DFT results

At the LDA+SOC level, SnZnTe₂ [Pmmn, orthorhombic] shows a calculated band gap of 0.00 eV.

At the DFT-LDA level, the (110) facet of Mn₂CoSn [F-43m, cubic] (6.3 Å film) shows a work function of 4.47 eV.